| Compound | Symmetry | Functional | Remark | Result |
|---|---|---|---|---|
| AlTiTaO6 | P-31c | DFT-HSE06 | - | calculated E_g^dir 4.26 eV; calculated E_g (with SOC) 3.98 eV; calculated direct gap E_g,dir with spin-orbit coupling included 4.25 eV |
| Fe2Si3 | P-4c2 | DFT-HSE06 | - | calculated E_g^dir 1.16 eV |
| Sr2BiIrO6 | P21/c | DFT-HSE06 | - | calculated E_g^dir 1.03 eV |
| K2AgAs | Cmcm | DFT-HSE06 | - | calculated E_g^dir 1.97 eV; calculated E_g (with SOC) 1.81 eV |
| Ba2SmInS5 | Cmc21 | DFT-HSE06 | 4f levels left out | calculated E_g^dir 2.62 eV |
| PdIrVO6 | P-31c | DFT-HSE06 | - | calculated E_g^dir 0.82 eV; calculated E_g (with SOC) 0.55 eV; calculated direct gap E_g,dir with spin-orbit coupling included 0.66 eV |
| 2H-copper aluminum oxide | - | DFT-HSE06 | - | calculated E_g^dir 3.94 eV; calculated E_g (with SOC) 3.50 eV |
| Mg2GaPN4 | Pmn21 | GW (G₀W₀@r2SCAN) | - | calculated E_g^dir 4.62 eV; renormalisation factor Z at the valence-band maximum 0.79; Z_CBM 0.83; calculated E_g (with SOC) 4.62 eV; calculated direct gap E_g,dir with spin-orbit coupling included 4.62 eV |
| Cu2F5 | P-1 | DFT-HSE06 | - | calculated E_g^dir 0.61 eV |
| Ba2MgSnTe5 | Cmc21 | DFT-HSE06 | - | calculated E_g^dir 0.41 eV; calculated E_g (with SOC) 0.19 eV; calculated direct gap E_g,dir with spin-orbit coupling included 0.20 eV |
| PaUO4 | I41/amd | r2SCAN+U | - | calculated E_g^dir 0.15 eV; calculated E_g (with SOC) 0.00 eV |
| Rb3La2PuO6 | C2/m | DFT-HSE06 | - | calculated E_g^dir 2.38 eV |